Simulation summary

Fe-Ir compound Fe$_{2}$Ir$_{3}$ (R$\bar{3}$m), partner: Cu(111); DFT-PBEsol; PBEsol-calculated adhesion work with the copper (111) surface 3.68 J m-2
Sm3GaO6 (Cmc21); DD-r2SCANH (remark: 4f levels left out); offset of the lowest direct gap above the band gap computed with DD-r²SCANH 0.16 eV
olivine magnesium manganese orthosilicate, neutral V$_{\mathrm{O}}$ defect; r2SCAN+U; change in net magnetic moment per vacancy 0.00 μB
strontium niobium oxide SrNb$_{2}$O$_{4}$ (Pbcm); hybrid DFT (HSE06); ε$_{inf}$ 7.60; lowest zone-centre optical mode frequency 44 cm^-1; highest optical phonon frequency for q → 0 including the nonanalytic term 722 cm^-1
Ga$_{4}$SnSb$_{2}$Te (I$\bar{4}$2m), C$_{\mathrm{i}}$ defect; r2SCAN+rVV10 (remark: may include the filling of a band); binding energy of an extra carbon atom to the host lattice -4.34 eV
hafnium titanium nitride HfTi$_{3}$N (C2/m), (10$\bar{1}$)-oriented surface; DFT (r2SCAN); work function φ 4.1 eV
quadruple perovskite SrCu$_{3}$Ru$_{4}$O$_{12}$; DFT (r2SCAN); G 101 GPa; modulus of elasticity 266 GPa
cesium samarium cadmium selenide CsSmCdSe$_{3}$ (Cmcm); r2SCAN+rVV10; formation energy per atom -1.6 eV atom⁻¹